First-principles data

LDA gives SrCaHgF₆ (Imm2) (remark: doubtful: it includes the strain energy of another functional's geometry) a formation energy referenced to the Immm phases of Ca₂HgF₆ and Sr₂HgF₆ of 5.035 meV atom⁻¹.